DFT results

MoCl5 on clean Ru(0001) (0.99 intact molecules per nm²) was studied in r²SCAN+rVV10 (remark: this method missed its lab check), where its E_ads (negative for stable adsorption) equals -5.96 eV. isobutane adsorbed on bare Cu(111) (1.14 intact molecules per nm²) was studied in vdW-DF2 (remark: the same calculation in r2SCAN+rVV10 missed its lab check), where its E_ads (negative for stable adsorption) equals -0.34 eV. Within HSE06-D3//r²SCAN+rVV10, SiHCl3 adsorbed on Si(111), with one H on each top Si atom (coverage 0.87 per nm², intact) (remark: not checked against measurements) is found to have an E_ads (negative for stable adsorption) of -0.39 eV. Within RPBE-D3//r²SCAN+rVV10, O2 adsorbed on α-quartz SiO2(0001) with 9.7 geminal silanols per nm² (coverage 0.70 per nm², intact) (remark: the same calculation in r2SCAN+rVV10 missed its lab check) is found to have an E_ads (negative for stable adsorption) of -0.09 eV. HN(CH3)2* on Mo(110) was studied in rev-vdW-DF2 (remark: this method missed its lab check), where its adsorption energy (negative values indicate binding) equals -1.31 eV and its formation energy taking CH4(g), NH3(g) and H2(g) as reference states equals 0.58 eV. SiMe3(NHSiMe3) adsorbed on bare TiN(100) (coverage 0.86 per nm², intact) was studied in vdW-DF2 (remark: the same calculation in r2SCAN+rVV10 missed its lab check), where its E_ads (negative for stable adsorption) equals -0.65 eV. Within r²SCAN+rVV10, acetylacetone (enol) adsorbed on fluorinated α-Al2O3(0001), with 15.3 bridging F per nm² (coverage 0.73 per nm², intact) (remark: not checked against measurements) is found to have an E_ads (negative for stable adsorption) of -0.48 eV. Hf(NEtMe)4 adsorbed on hydroxylated monoclinic ZrO2(-111), with 4.5 bridging OH per nm² (coverage 0.75 per nm², intact) was studied in rev-vdW-DF2//r²SCAN+rVV10 (remark: not checked against measurements; at best metastable, as a reacted form is lower in r2SCAN+rVV10; a bond of the surface opens), where its E_ads (negative for stable adsorption) equals -1.56 eV. Within rev-vdW-DF2//r²SCAN+rVV10, SiMe3Cl adsorbed on Ge(100)-(2×1), with one OH and one H on each dimer, and every OH on the same side of the row (0.78 intact molecules per nm²) (remark: not checked against measurements; at best metastable, as a reacted form is lower in r2SCAN+rVV10) is found to have an E_ads (negative for stable adsorption) of -0.48 eV. Within RPA@PBEsol//r²SCAN+rVV10, EtOH adsorbed on hydroxylated monoclinic HfO2(001), with 7.6 bridging OH per nm² (0.95 intact molecules per nm²) (remark: not checked against measurements) is found to have an E_ads (negative for stable adsorption) of -1.04 eV. SiCl4 on hydroxylated bixbyite In2O3(111) with 3.4 bridging OH per nm² (0.56 intact molecules per nm²) was studied in rev-vdW-DF2//r²SCAN+rVV10 (remark: not checked against measurements; partly dissociated, with a bond stretched by over 18%; at best metastable, as a reacted form is lower in r2SCAN+rVV10; a bond of the surface opens), where its E_ads (negative for stable adsorption) equals -1.19 eV. the AlCl3/In0.5Ga0.5As(110) adsorption system with a bare substrate (0.69 intact molecules per nm²) was studied in rev-vdW-DF2//r²SCAN+rVV10 (remark: the same calculation in r2SCAN+rVV10 missed its lab check; the alloy is an ordered stand-in; counts from the monomer, though the vapour can be largely dimers), where its E_ads (negative for stable adsorption) equals -1.91 eV. BCl3 on a suspended single layer of MoS2 (0.72 intact molecules per nm²) was studied in ωB97M-V//r²SCAN+rVV10 (remark: not checked against measurements), where its E_ads (negative for stable adsorption) equals -0.44 eV. Within optB88-vdW//rev-vdW-DF2, AlFI2 adsorbed on Al/Rh-terminated RhAl(110) (remark: the same calculation in rev-vdW-DF2 missed its lab check; a bond is so stretched that an adsorbate may be little more than its pieces; some starts fell apart, so it may be short-lived) is found to have an adsorption energy (negative values indicate binding) of -3.00 eV and a formation energy w.r.t. Al(s) + HF(g) + HI(g) + H2(g) of -6.31 eV. H2O on NH2/NH-covered amorphous Si3N4 (4.3 and 4.3 per nm², respectively) (0.86 intact molecules per nm²) was studied in HSE06-D3//r²SCAN+rVV10 (remark: not checked against measurements; one small patch, and a learned potential made the glass; the surface is metastable, as it has a lower form), where its E_ads (negative for stable adsorption) equals -0.76 eV. Within RPBE-D3//r²SCAN+rVV10, adsorbed N2H4 on bare amorphous InGaZnO4 (0.86 intact molecules per nm²) (remark: not checked against measurements; one small patch, and a learned potential made the glass) is found to have an E_ads (negative for stable adsorption) of -1.88 eV. Within RPBE//rev-vdW-DF2, PtF2 adsorbed on Si-terminated PtSi(011) (axes b < a < c) (remark: the same calculation in rev-vdW-DF2 missed its lab check; some starts fell apart, so it may be short-lived) is found to have an adsorption energy (negative values indicate binding) of -2.71 eV and an E_form (ref. Pt(s), HF(g), H2(g)) of 1.16 eV. O3 on fluorinated anatase-phase TiO2(101) with terminal and bridging F densities of 5.2 and 5.2 nm⁻² (0.86 intact molecules per nm²) was studied in ωB97M-V//r²SCAN+rVV10 (remark: not checked against measurements), where its E_ads (negative for stable adsorption) equals -0.21 eV. Within r²SCAN+rVV10, N adatom on clean Ir(111) (coverage of 0.98 nm⁻²) (remark: this method missed its lab check) is found to have an E_ads (negative for stable adsorption) of -5.07 eV and an adsorption energy with respect to 1/2 N2(g) of -0.27 eV. Al(CH3)2Cl adsorbed on Al-terminated θ-CuAl2(001) precovered with 2.2 acac per nm² (1.83 nm² cell, acac: acetylacetonate) was studied in rev-vdW-DF2 (remark: this method missed its lab check on clean surfaces; the surface itself rearranges; the layer has a lower arrangement that the search missed), where its adsorption energy (negative values indicate binding) equals -1.51 eV. adsorbed RuF4 on the Al-terminated (100) surface of RuAl at a preadsorbed Al coverage of 9.3 atoms nm⁻² (periodic surface cell of 1.07 square nanometres) was studied in r²SCAN+rVV10//rev-vdW-DF2 (remark: the same calculation in rev-vdW-DF2 missed its lab check on clean surfaces; an adsorbed state may be short-lived), where its adsorption energy (negative values indicate binding) equals -7.03 eV and its change in adsorbate binding energy from the clean surface (positive = weakened, negative = strengthened) equals 1.46 eV. Within rev-vdW-DF2//r²SCAN+rVV10, atomic Cl adsorbed on diamond(111), with one H on each top C atom (coverage of 1.14 nm⁻²) (remark: not checked against measurements; the gap nearly closes, so it's sensitive to the cell and method) is found to have an E_ads (negative for stable adsorption) of -1.30 eV and an adsorption energy with respect to 1/2 Cl2(g) of 0.12 eV. MoOI adsorbed on the Si-terminated (112) surface of tetragonal MoSi2 was studied in r²SCAN+rVV10//rev-vdW-DF2 (remark: the same calculation in rev-vdW-DF2 missed its lab check), where its adsorption energy (negative values indicate binding) equals -5.97 eV and its formation energy w.r.t. Mo(s) + HI(g) + H2O(g) + H2(g) equals -2.73 eV. O2 on 4H-polytype SiC(0001) whose top Si atoms each carry one H (1.02 intact molecules per nm²) was studied in RPBE-D3//r²SCAN+rVV10 (remark: not checked against measurements; at best metastable, as a reacted form is lower in r2SCAN+rVV10), where its E_ads (negative for stable adsorption) equals -0.07 eV.